Computed values

Crystal & Space group & System & Theory & Remark & Defect formation energy [eV] \\
\hline
Hf$_{4}$ZrS$_{9}$Te & No. 156 & neutral S vacancy (V$_\text{S}$) (site 5 of 9), supercell size: 45 atoms, reference: pure elements & HSE06+D3(BJ) & doubtful: it includes the strain energy of another functional's geometry & 4.96 \\
Ag$_{14}$GaSn & No. 38 & neutral Ag vacancy (V$_\text{Ag}$) (site 5 of 7), supercell size: 32 atoms, reference: pure elements & r²SCAN & - & 0.93 \\
TiGeO$_{4}$ & No. 18 & neutral O vacancy (V$_\text{O}$) (next to 2 Ge and 1 Ti), supercell size: 24 atoms, reference: pure elements & HSE & - & 4.19 \\
Ba3LaRu2O9 & P63/mmc & neutral Ru-on-Ba antisite (9-fold site), 30-atom cell, from the pure elements & MACE-MPA-0 (machine-learned potential) & - & 7.19 \\
ZnHfN$_{2}$ & No. 122 & neutral Zn on the Hf site (Zn$_\text{Hf}$), supercell size: 32 atoms, reference: pure elements & BLYP & doubtful: it includes the strain energy of another functional's geometry & 6.51 \\
Ba2AuInO4 & P4/mmm & neutral Ba vacancy, 32-atom cell, from the pure elements & GGA-PBEsol & - & 6.80 \\
dilithium peroxide & No. 136 & neutral interstitial H atom (H$_\text{i}$), 32-atom supercell, Li-rich conditions & GGA-PBEsol & - & -0.88 \\
Fe2CoNi5 & Pbam & neutral Co-on-Ni antisite (site 3 of 3), 32-atom cell, from the pure elements & MACE-MPA-0 (machine-learned potential) & - & 0.14 \\
Zr$_{5}$RhZn$_{4}$ & No. 123 & neutral Zn vacancy (V$_\text{Zn}$) (8-fold site), supercell size: 40 atoms, reference: pure elements & MACE-MPA-0 (machine-learned potential) & - & 1.70 \\
Ag$_{2}$MoBr$_{6}$ & - & neutral Mo on the Ag site (Mo$_\text{Ag}$) in a sheet, supercell size: 36 atoms, reference: pure elements & r²SCAN & - & -1.51 \\
Ti$_{5}$ZnAl$_{4}$ & No. 123 & neutral Ti vacancy (V$_\text{Ti}$) (site 1 of 3), supercell size: 40 atoms, reference: pure elements & GGA-PBEsol & - & 1.90 \\
Ca$_{3}$La$_{3}$Pd$_{4}$ & No. 5 & neutral La on the Pd site (La$_\text{Pd}$) (site 3 of 3), supercell size: 30 atoms, reference: pure elements & r²SCAN & - & 2.89 \\
Y$_{3}$Zn$_{2}$Ga & No. 123 & neutral Y on the Zn site (Y$_\text{Zn}$), supercell size: 24 atoms, reference: pure elements & HSE & doubtful: it includes the strain energy of another functional's geometry & 2.44 \\
Yb3Pt4 & R-3 & neutral Pt vacancy (site 2 of 3), 28-atom cell, Yb-rich & r²SCAN & doubtful & -0.64 \\
InGa$_{6}$As$_{4}$Sb$_{3}$ & No. 1 & neutral Sb vacancy (V$_\text{Sb}$) (site 1 of 3), supercell size: 28 atoms, reference: pure elements & PET-OMat-S+D3(BJ) (machine-learned potential) & - & 2.33 \\
UNI & - & neutral U vacancy (V$_\text{U}$) in a sheet, supercell size: 24 atoms, reference: pure elements & GGA-PBEsol & - & 3.33 \\